Crystal & System & Theory & Remark & Overall ΔE per removed atom [eV] \\
\hline
AlOF (amorphous) & reaction Al* + 3 F* + 3 SiBr4(g) → Al vacancy + AlBr3(g) + 3 SiFBr3(g) at a top Al atom (originally bonded to 4 F and 2 O), rebuilt surface structure, A_cell = 1.39 nm² & HSE06-D3(BJ)//r2SCAN+rVV10 & r2SCAN+rVV10 missed its lab check on which materials etch; one site of one small amorphous model & 4.45 \\